In5Ga2Sn4 (C2/m), Ge substituting for Sn (8-fold site), 1 in 12 by DFT (r2SCAN) => substitution energy 0.30 eV